Q: What does r2SCAN meta-GGA give for Cr3Si (Pm-3n) (-3.6% biaxial strain in the (110) plane)?
A: The electronic DOS in a window of about ±0.2 eV centered on the Fermi energy is 0.615 states/eV per atom, the ΔE vs. the undeformed cell is 53.69 meV atom⁻¹ and the mean biaxial stress (tension positive) is -22.39 GPa.

Q: What does DFT (PBEsol) give for ordered Ta0.5Nb0.5 (P21/m)?
A: The electronic DOS in a window of about ±0.2 eV centered on the Fermi energy is 1.374 states/eV per atom, the average Fermi velocity is 4.220 10⁵ m/s, the Voigt–Reuss–Hill shear modulus is 54.37 GPa, the Hill-averaged Young's modulus is 149.3 GPa, the direction-averaged Drude plasma frequency is 7.908 eV and the bulk resistivity × MFP, directional mean is 4.700 10⁻¹⁶ Ω m².

Q: What does vdW-DF3-opt1 give for Ni2Ge (P63/mmc) (+1% biaxial strain in the (11-20) plane, other dimensions held)?
A: The electronic DOS in a window of about ±0.2 eV centered on the Fermi energy is 0.625 states/eV per atom.

Q: What does SOGGA give for Sc3GaC (P63/mmc) (on the lattice of Sc3GaO) (remark: doubtful)?
A: The electronic DOS in a window of about ±0.2 eV centered on the Fermi energy is 0.391 states/eV per atom.

Q: What does r2SCAN meta-GGA give for MnNi2Al (Fm-3m)?
A: The electronic DOS in a window of about ±0.2 eV centered on the Fermi energy is 0.667 states/eV per atom, the average Fermi velocity is 4.361 10⁵ m/s, the near-E_F spin polarization is -50.35 % and the maximum site-projected spin moment is 3.744 Bohr magnetons.

Q: What does r²SCAN+SOC give for Zr3Pt2RuZn3 (P-62m)?
A: The electronic DOS in a window of about ±0.2 eV centered on the Fermi energy is 0.694 states/eV per atom.

Q: What does DFT (PBEsol) give for CoPd5 (P-62m) (+2.25% biaxial strain in the (10-10) plane, other dimensions held)?
A: The electronic DOS in a window of about ±0.2 eV centered on the Fermi energy is 1.438 states/eV per atom, the near-E_F spin polarization is -71.58 %, the maximum site-projected spin moment is 2.253 Bohr magnetons, the ΔE vs. the undeformed cell is 18.95 meV atom⁻¹ and the mean biaxial stress (tension positive) is 8.985 GPa.

Task: estimate the AM05 result for Ba2Rh2Zn (R-3m) (remark: doubtful).
Answer: electronic DOS in a window of about ±0.2 eV centered on the Fermi energy 0.678 states/eV per atom

Q: What does DFT (PBEsol) give for Co2NiGe2 (R3m) (+0.8% uniaxial strain along [11-20])?
A: The electronic DOS in a window of about ±0.2 eV centered on the Fermi energy is 0.505 states/eV per atom, the ΔE vs. the undeformed cell is 0.394 meV atom⁻¹ and the σ (uniaxial, tension positive) is 1.271 GPa.

Task: estimate the LAK result for Ag3BiS4 (C2/m).
Answer: electronic DOS in a window of about ±0.2 eV centered on the Fermi energy 0.375 states/eV per atom

Q: What does MS0 give for NbVFe (Imma) (+2.4% biaxial strain in the (010) plane, other dimensions held)?
A: The electronic DOS in a window of about ±0.2 eV centered on the Fermi energy is 0.927 states/eV per atom, the near-E_F spin polarization is 5.30 % and the maximum site-projected spin moment is 1.184 Bohr magnetons.

Q: What does r²SCAN+SOC give for YIr3B2 (P6/mmm)?
A: The electronic DOS in a window of about ±0.2 eV centered on the Fermi energy is 0.318 states/eV per atom.

Q: What does r²SCAN+SOC give for Hf2Ru6B (Fm-3m) (on the lattice of Nb2Ru6B)?
A: The electronic DOS in a window of about ±0.2 eV centered on the Fermi energy is 1.075 states/eV per atom.

Task: estimate the SG4 result for In3GaP2Sb2 (R3m) (+2.4% biaxial strain in the (0001) plane).
Answer: electronic DOS in a window of about ±0.2 eV centered on the Fermi energy 0.042 states/eV per atom, ΔE vs. the undeformed cell 10.78 meV atom⁻¹ and mean biaxial stress (tension positive) 2.497 GPa

Task: estimate the r2SCAN meta-GGA result for NbNiSn (F-43m) (at 3 GPa).
Answer: electronic DOS in a window of about ±0.2 eV centered on the Fermi energy 1.124 states/eV per atom and average Fermi velocity 2.444 10⁵ m/s

Q: What does BEEF-vdW give for TiAl6 (C2/m)?
A: The electronic DOS in a window of about ±0.2 eV centered on the Fermi energy is 0.688 states/eV per atom.

Q: What does HSE06 hybrid DFT give for SrLiZn (P4/nmm) (remark: doubtful: it relaxed to a cell whose proportions differ from the given one's by over 8%)?
A: The electronic DOS in a window of about ±0.2 eV centered on the Fermi energy is 0.683 states/eV per atom.

Q: What does WC give for TaNbMo (Imma)?
A: The electronic DOS in a window of about ±0.2 eV centered on the Fermi energy is 0.476 states/eV per atom.

Q: What does r2SCAN meta-GGA give for BaSb2O6 (P4/mmm) (+1% biaxial strain in the (001) plane)?
A: The electronic DOS in a window of about ±0.2 eV centered on the Fermi energy is 0.205 states/eV per atom, the ΔE vs. the undeformed cell is 2.980 meV atom⁻¹ and the mean biaxial stress (tension positive) is 3.345 GPa.

Q: What does optB88-vdW give for δ-Al3Ni2 (-3% uniaxial strain along [11-20], other dimensions held)?
A: The electronic DOS in a window of about ±0.2 eV centered on the Fermi energy is 0.255 states/eV per atom.

Q: What does HSEsol give for BaPt3Ga2 (P6/mmm) (remark: doubtful)?
A: The electronic DOS in a window of about ±0.2 eV centered on the Fermi energy is 0.301 states/eV per atom.

Q: What does WC give for MoPt2 (Fd-3m) (remark: doubtful)?
A: The electronic DOS in a window of about ±0.2 eV centered on the Fermi energy is 0.607 states/eV per atom.

Q: What does BEEF-vdW give for NbW2Mo3 (Amm2)?
A: The electronic DOS in a window of about ±0.2 eV centered on the Fermi energy is 0.494 states/eV per atom.

Q: What does HSE06 hybrid DFT give for HfZrS2Te2 (P-3m1) (+0.5% biaxial strain in the (0001) plane)?
A: The electronic DOS in a window of about ±0.2 eV centered on the Fermi energy is 0.227 states/eV per atom.

Task: estimate the SOGGA result for Ge7C (Amm2) (-1.6% biaxial strain in the (001) plane).
Answer: electronic DOS in a window of about ±0.2 eV centered on the Fermi energy 0.127 states/eV per atom, ΔE vs. the undeformed cell 4.422 meV atom⁻¹ and mean biaxial stress (tension positive) -2.266 GPa

Task: estimate the DFT (PBEsol) result for CaAl2Si2 (P63/mmc).
Answer: electronic DOS in a window of about ±0.2 eV centered on the Fermi energy 0.193 states/eV per atom, Voigt–Reuss–Hill shear modulus 34.16 GPa, Hill-averaged Young's modulus 87.01 GPa, C11 129.8 GPa, C12 46.64 GPa and C13 34.85 GPa

Task: estimate the HSE06 hybrid DFT result for Zr2TaB6 (P6/mmm).
Answer: electronic DOS in a window of about ±0.2 eV centered on the Fermi energy 0.169 states/eV per atom

Task: estimate the MS1 result for NiF3 (Pm-3m) (on the lattice of TiF3) (remark: doubtful).
Answer: electronic DOS in a window of about ±0.2 eV centered on the Fermi energy 0.180 states/eV per atom and maximum site-projected spin moment 1.214 Bohr magnetons

Task: estimate the r2SCAN meta-GGA result for anti-ThCr2Si2-type La2BiO2 (-1.6% biaxial strain in the (001) plane).
Answer: electronic DOS in a window of about ±0.2 eV centered on the Fermi energy 0.147 states/eV per atom, ΔE vs. the undeformed cell 5.349 meV atom⁻¹ and mean biaxial stress (tension positive) -2.334 GPa

Q: What does DFT (PBEsol) give for Pd7Zn (I4/mmm)?
A: The electronic DOS in a window of about ±0.2 eV centered on the Fermi energy is 1.302 states/eV per atom, the Voigt–Reuss–Hill shear modulus is 56.18 GPa, the Hill-averaged Young's modulus is 153.8 GPa, the C11 is 236.4 GPa, the C12 is 179.1 GPa and the C13 is 173.0 GPa.

Q: What does SCAN+rVV10 give for InB3As4 (R3m) (at 10 GPa)?
A: The electronic DOS in a window of about ±0.2 eV centered on the Fermi energy is 0.180 states/eV per atom.

Q: What does r²SCAN+SOC give for Ta2PtGa3 (R-3m)?
A: The electronic DOS in a window of about ±0.2 eV centered on the Fermi energy is 0.372 states/eV per atom.